Computed values

MACE-MPA-0 (machine-learned potential) gives ScHfPd4Pt2 (P-4m2) an energy of mixing ΔE_mix (reference states: ScHfPt6 and ScHfPd6, both in space group P4/mmm) of -7.256 meV/atom.